compound; case; theory; remark; min. Al-N bond distance [Å]; maximum bond distance r_max(Al–N) [Å]; length of the Al-N bond to the adsorbed species [Å]
AlN(0001) with 0.75 F per top-layer Al atom; "surface Al atom (bonded to 3 N, and to N of the adsorbate; 1.9 Å below the adsorbate-free surface's top heavy atom) beside intact adsorbed aniline, surface coverage 1.00 nm⁻²"; r2SCAN+rVV10; "the slab has an unscreened polarization field; a bond of the surface opens"; 1.84; 1.88; 1.97